{"compound": "gas-phase dissociative ionization e⁻ + Si(nPr)F3 → Si(nPr)F2⁺ + F + 2 e⁻", "method": "CCSD(T)//ωB97X-D3(BJ)", "remark": "not checked against measurements", "thermodynamic energy threshold E_thr at 0 K [eV]": 14.28}
{"compound": "titanium carbosilicide (Ti3SiC2)", "space_group": "P63/mmc, No. 194", "system": "ruthenium diffusing by the vacancy mechanism, on Si's site, paired with a vacancy of Si", "method": "PBEsol on r2SCAN geometries", "remark": "not checked against measurements", "vacancy–solute binding energy, positive for attraction [eV]": 0.06}
{"compound": "single bismuth atom adsorbed on a suspended InSe monolayer", "method": "r2SCAN+rVV10 + spin-orbit coupling", "remark": "its spin or shape changed in this method; such values missed their lab check", "(+2/+1) thermodynamic transition level above the valence band edge [eV]": -0.63, "(+2/+1) thermodynamic transition level below the conduction band edge [eV]": 2.68, "position of the +2/+1 defect transition level relative to E_vac [eV]": -6.87, "(+1/0) thermodynamic transition level above the valence band edge [eV]": 0.98, "(+1/0) thermodynamic transition level below the conduction band edge [eV]": 1.07, "position of the +1/0 defect transition level relative to E_vac [eV]": -5.26}
{"compound": "CH2NH* dissociation to CHNH* + H* at the (10-15) surface of ruthenium", "method": "r2SCAN+rVV10//rev-vdW-DF2", "remark": "the same calculation in rev-vdW-DF2 missed its lab check", "reaction barrier measured from the adsorbed reactant [eV]": 0.32, "transition-state energy relative to the gas-phase reactant [eV]": -2.28}
{"compound": "diamond-cubic germanium", "system": "barium at a substitutional site", "method": "r2SCAN", "no. of unpaired e⁻ (charge 0)": 0.0, "no. of unpaired e⁻ (charge -1)": 1, "no. of unpaired e⁻ (charge -2)": 0.0, "on-site magnetic moment of Ba in the -1 charge state, integrated over the PAW sphere [μB]": 0.01}
{"compound": "aqueous [Ru(C3H6NO3)(H2O)4]²⁺", "system": "octahedral, doublet, ligand bound by 1 amine N and 1 carboxyl O, protonated at alcohol O; ligand, in any protonation state: L-serinate", "method": "ωB97M-V/SMD//B3LYP-D4 with no outer waters", "Ru–O(carboxyl) Wiberg bond index": 0.55, "Wiberg bond order between ruthenium and the ligand's amine nitrogen": 0.48, "lowest Ru–H2O bond order (Wiberg)": 0.27, "max Wiberg BO for Ru–aqua bonds": 0.42}
{"compound": "free-standing (-101) slab of monoclinic (P21/c) HfO2 with 8 cation layers", "system": "with 3 × (O replaced by 2 F) on each face per 35 Å² cell", "method": "r2SCAN+rVV10", "remark": "not checked against measurements", "relative change in interlayer spacing from the bulk value for cation layers 1 and 2 (layer 1 at the surface, mean of the two faces) [%]": 9.5, "relative change in interlayer spacing from the bulk value for cation layers 2 and 3 (layer 1 at the surface, mean of the two faces) [%]": 2.4, "relative change in interlayer spacing from the bulk value for cation layers 3 and 4 (layer 1 at the surface, mean of the two faces) [%]": -0.8, "relative change in interlayer spacing from the bulk value for cation layers 4 and 5 (layer 1 at the surface, mean of the two faces) [%]": -0.7}
{"compound": "aluminum at the coincidence-lattice interface of rhodium (111) with the titanium-terminated (111) face of TiN", "system": "one solute atom per 1.00 nm², matched at 16:13 surface cells, rotated by 13.9°, TiN strained by -0.4% and -0.4%", "method": "r2SCAN", "remark": "not checked against measurements; an idealized interface, with no sites tried inside the TiN", "lowest segregation energy, referenced to a substitutional site in bulk Rh (negative values favour segregation) [eV]": 0.02}
{"compound": "dried amorphous SiO2, with strained, exposed Si and 1.4 free OH per nm²", "system": "C atom (in C6H18MoN3; bonded to 3 H and N; one of 6 alike) of reacted Mo(NMe2)4 (split into C6H18MoN3 (on O) and C2H6N (on Si)), coverage 0.69 per nm²", "method": "r2SCAN+rVV10", "remark": "one small patch, and a learned potential made the glass; the surface is metastable, as it has a lower form; other products may be lower", "shortest C–H bond length [Å]": 1.09, "longest C-H bond distance [Å]": 1.10, "carbon–nitrogen bond length [Å]": 1.45, "height along the surface normal, measured from the adsorbate-free slab's topmost heavy atom [Å]": 2.5}
{"compound": "trinickel aluminide (Ni3Al)", "space_group": "Pm-3m, No. 221", "system": "oxygen interstitial, most stable site, O next to 4 Ni and 2 Al", "method": "r2SCAN", "remark": "run without spin, though r2SCAN would give the crystal moments; rough, from a coarse k-mesh", "relaxation volume [Å^3]": 8.9}
{"compound": "amorphous 2:1:1 indium-gallium-zinc oxide", "system": "In atom (bonded to 5 O and 1 H; to 6 O without the defect; 2.08 Å from the defect) at an O vacancy holding one H (charge +1; as H on metal; the missing O was bonded to 1 In, 1 Ga and 1 Zn; nearest metals Ga at 1.7 Å, Zn at 2.1 Å, In at 2.1 Å, In at 3.6 Å and In at 3.8 Å)", "method": "r2SCAN", "remark": "such values missed their lab check, which had only other elements; a learned potential made the glass", "C_Q (e²qQ/h) of ¹¹⁵In [MHz]": -253, "electric-field-gradient (EFG) asymmetry η": 0.77}
{"compound": "Ta at the Mo/TiN coincidence phase boundary, (110) plane of Mo against the Ti-terminated (111) plane of TiN", "system": "most stable site, one solute atom per 0.98 nm², matched at 14:13 surface cells, rotated by 0.8°, TiN strained by 0.2% and -2.7%", "method": "r2SCAN", "remark": "an idealized interface, with no sites tried inside the TiN", "closest Ta-Mo separation at the solute atom [Å]": 2.69, "atoms-in-molecules (AIM) charge of the Ta solute atom [e]": 0.63, "Hirshfeld magnetic moment of the Ta solute [μB]": 0.00, "Voronoi volume V_V of solute Ta [Å^3]": 15.9}
{"compound": "aqueous H2O2/H3O⁺ oxidation of the Ge-Si bond in the SiGe model cluster Ge(SiH3)(OH)2-SiH3", "system": "3 further explicit waters, etchant at 1 mol/L, its parts already together, multistep oxidation", "method": "LC-ωPBE-D3(BJ)/SMD//B3LYP-D4", "remark": "this method missed its lab check; the change with temperature is unreliable; ωB97M-V's barriers for Ge and SiGe are far above those from measured etch rates", "log10 of the per-bond transition state theory rate in s⁻¹ at 80 °C with 1 M preformed etchant complex": -3.8}
{"compound": "amorphous InGaZnO4 with a low mass density of 5.24 g cm⁻³", "system": "O atom (bonded to 1 In, 1 Ga and 1 Zn; 3.82 Å from the defect) at interstitial H (charge +1; as a hydroxyl; nearest metals Ga at 2.4 Å, Zn at 2.7 Å, Zn at 2.9 Å, Zn at 2.9 Å and Ga at 3.1 Å)", "method": "r2SCAN", "remark": "such values missed their lab check; a learned potential made the glass", "¹⁷O NMR quadrupolar coupling parameter C_Q [MHz]": 5.47, "electric-field-gradient (EFG) asymmetry η": 0.47}
{"compound": "otherwise H-covered Si(001)-2×1, with one C atom in the nearest like top site that isn't bonded to the site", "system": "reaction Ge2H6(g) → GeH3* + GeH3* (dissociative adsorption) at the two atoms of one dimer (bare Si and bare Si), 2.36 nm² cell", "method": "r2SCAN+rVV10", "remark": "not checked against measurements; other bonds change too; the product isn't quite the equation's", "E(product) − E(separated reactants) [eV]": -1.40}
{"compound": "interstitial H in amorphous Ga-Zn-O with an Ga/Zn atomic ratio of 1/5", "system": "150-atom sample no. 6, Fermi level at the conduction band minimum, against ½H2", "method": "DD-PBE0", "remark": "a learned potential made the glass; the activation energy is too high, to judge by measurements", "E_f + E_m (lowest formation energy, long-range migration barrier), q = +1 [eV]": 0.90}
{"compound": "gaseous AsH2(vinyl)", "system": "name: vinylarsine", "method": "PBE0-D3(BJ)//ωB97X-D3(BJ)", "remark": "not checked against measurements", "first vertical ionization energy [eV]": 9.65, "adiabatic ionization energy [eV]": 8.70}
{"compound": "m-phase ZrO2 (P21/c) with a cerium content of 6.25% of all cations", "system": "clamped to the polar phase's (111) plane at +2% biaxial strain, in its own lowest orientation, one quasi-random Zr30Ce2O64 cell", "method": "r2SCAN+rVV10", "remark": "not checked against measurements", "calculated VBM–CBM gap (counting any defect levels) [eV]": 2.60}
{"compound": "electron-induced heterolytic cleavage IrO2Cl2 → IrOCl2⁺ + O⁻ in the gas phase", "method": "ωB97M-V//ωB97X-D3(BJ)", "remark": "not checked against measurements", "thermodynamic energy threshold E_thr at 0 K [eV]": 11.24}
{"compound": "gaseous InMe3(PH3)", "system": "name: trimethyl(phosphine)indium", "method": "binary-encounter-Bethe (BEB) theory on Hartree-Fock orbitals with an ωB97M-V threshold", "remark": "not checked against measurements", "total electron-impact ionization cross section at 10 eV [Å²]": 0.539, "total electron-impact ionization cross section at 12 eV [Å²]": 1.45, "total electron-impact ionization cross section at 15 eV [Å²]": 3.22, "total electron-impact ionization cross section at 20 eV [Å²]": 7.57, "total electron-impact ionization cross section at 30 eV [Å²]": 13.3, "total electron-impact ionization cross section at 50 eV [Å²]": 17.8}
{"compound": "one Cu atom on a free-standing trigonal-prismatic (1H) MoTe2 monolayer missing one Te atom from its upper face", "system": "at the transition state for passing through", "method": "r2SCAN+rVV10", "remark": "the highest hop lies on one face, not in the crossing", "atom height above the monolayer mid-plane [Å]": -3.41, "atoms-in-molecules (AIM) charge on Cu [e]": 0.28, "site-projected moment of Cu (Hirshfeld scheme) [μB]": 0.01, "total magnetization [μB]": 1, "nearest-neighbor Cu–Te distance [Å]": 2.45, "sheet distortion energy (E_dist) [eV]": 0.23}
{"compound": "tantalum(III) nitride (TaN)", "space_group": "P-6m2, No. 187", "system": "V_N–B complex, B next to 6 Ta", "method": "r2SCAN", "remark": "not checked against measurements", "ZPE-uncorrected E_bind(B_i–vacancy) with attraction taken as positive [eV]": 7.68, "interstitial B–vacancy binding energy including zero-point energy (positive = attractive) [eV]": 7.68}
{"compound": "interstitial C at the asymmetric 48.9° grain boundary (1 -4 0)/(-10 -2 7) (Σ51) in bcc Mo", "system": "site ranked 64 of 123 from the most stable by a learned potential, 0.81 solute atoms per nm²", "method": "r2SCAN", "remark": "not checked against measurements", "energy change on moving the solute from its most stable site in bulk Mo to this site (negative if bound) [eV]": -0.96}
{"compound": "an isolated pair of neutral Ge and Se atoms", "system": "lowest electronic state found, head-on collision, by centre-of-mass energy", "method": "scalar-relativistic Hartree-Fock", "remark": "not checked against measurements", "minimum interatomic separation R_min in a collision at 1 eV [Å]": 1.720, "minimum interatomic separation R_min in a collision at 3 eV [Å]": 1.654, "minimum interatomic separation R_min in a collision at 10 eV [Å]": 1.508, "minimum interatomic separation R_min in a collision at 30 eV [Å]": 1.304, "minimum interatomic separation R_min in a collision at 100 eV [Å]": 1.035, "minimum interatomic separation R_min in a collision at 300 eV [Å]": 0.810}
{"compound": "gaseous Si(iBu)(OMe)3", "method": "PBE0-D3(BJ)", "permanent electric dipole moment [D]": 1.15, "E_HOMO [eV]": -7.81, "calculated HOMO-LUMO energy gap [eV]": 7.62, "zero-point vibrational energy [kJ/mol]": 659.4, "standard-state entropy at 298 K [J/(mol K)]": 534, "harmonic vibrational frequency of the most intense IR band [1/cm]": 1146}
{"compound": "clean Ru(0001) vs. SiOCH modelled as methylated a-SiO2 with 2.8 Si-CH3/nm² and 1.4 OH/nm²", "system": "initial uptake of tricarbonyl(2,3-dimethylbutadiene)ruthenium after the inhibitor trimethoxy(propyl)silane (100 Pa; a layer with a one-molecule gap in each cell wherever it stays), precursor at 10 Pa", "method": "transition-state theory on optB88-vdW//r2SCAN+rVV10 (no better than guessing on published processes)", "remark": "r2SCAN+rVV10 missed its lab check on sticking probabilities; first steps on ideal surfaces, not a film's selectivity; one patch of a glass that a learned potential made; the limits are for a further step that takes 1 s or no time; the slab may have a lower form; this approach missed its lab check on selectivity; uptake on Ru(0001) is rough; uptake on SiOCH may be too low", "lower limit of log10 of the uptake-rate ratio Ru(0001)/SiOCH at 250 °C": 9.7, "lower limit of log10 of the uptake-rate ratio Ru(0001)/SiOCH at 350 °C": 9.2, "upper bound of log_10(r_Ru(0001)/r_SiOCH), r = uptake rate, at 250 °C": 11.5, "upper bound of log_10(r_Ru(0001)/r_SiOCH), r = uptake rate, at 350 °C": 11.7}
{"compound": "reaction Ti(C6H6)2(gas) + 2 SiH2I2(gas) ⟶ TiSi2(solid) + 2 C6H6(gas) + 4 HI(gas)", "method": "ωB97M-V with measured sublimation enthalpies and rev-vdW-DF2's formation energy of the solid", "remark": "this method missed its lab check", "Δ_rH(298 K) [eV]": -0.28}
{"compound": "one Sb dopant at a first-layer Cu lattice site of the Cu(111) slab", "method": "rev-vdW-DF2", "height of Sb relative to the top atomic plane of the clean surface [Å]": 0.80, "Sb displacement from the ideal lattice site [Å]": 0.80, "nearest-neighbor Sb–Cu distance [Å]": 2.69, "QTAIM charge of Sb [e]": 0.04, "greatest distance moved by a host atom [Å]": 0.04}
{"compound": "h-boron nitride", "space_group": "P63/mmc, No. 194", "system": "hydrogen interstitial adjacent to a boron vacancy, at the measured lattice, charge 0, spin 1, about C2v symmetry, nucleus: B with 3 N at 1.40 to 1.45 Å, 1.4 Å from the atom with the most spin, mean of 2 alike, the higher in isotropic coupling's size of 2 such", "method": "r2SCAN on HSE06 geometries", "¹¹B nuclear quadrupole coupling eQV_zz/h [MHz]": 3.51, "∫(ρ↑ − ρ↓) dV over the atom's Voronoi cell [electrons]": 0.001}
{"compound": "C dangling bond back-bonded to three Si atoms near the interface of SiO2 on the polar (0001) and (000-1) faces of 4H-SiC", "system": "0.8 Å into the 4H-SiC from interface 2, the C face, (000-1), of 4H-SiC against SiO2, total charge 0, reaction: C-H → bare C + H in a nearby bond", "method": "HSE06 + transition-state theory with a kT/h prefactor", "remark": "one path at one site in one model; this method missed its lab check", "order of magnitude, log10(k/s⁻¹), of the forward rate with zero-point vibrational energy correction at 125 °C": -31.4, "order of magnitude, log10(k/s⁻¹), of the forward rate with zero-point vibrational energy correction at 400 °C": -13.1}
{"compound": "amorphous 1:3:2 indium-gallium-zinc oxide", "system": "O atom (neighbours Ga at 1.82 Å (which has 4 O), Zn at 1.97 Å (4 O), In at 2.09 Å (5 O)), defect-free, quenched sample 2, 1 eV broadening, energy scale calibrated to ZnO's measured peak", "method": "LAK with a full core hole on r2SCAN geometries", "remark": "not checked against measurements; a learned potential made the glass", "O K-edge absorption intensity at the top of peak 1 of 3 (as a cross section) [Mb]": 0.97, "σ_abs at O K-edge peak 2 of 3 [Mb]": 0.78, "O K-edge XANES intensity at the top of peak 3 of 3 (as a cross section) [Mb]": 0.47}
{"compound": "the gas-phase dissociative electron attachment e⁻ + SBr → S + Br⁻", "method": "CCSD(T)//ωB97X-D3(BJ)", "remark": "not checked against measurements", "thermodynamic energy threshold E_thr at 0 K [eV]": -0.87}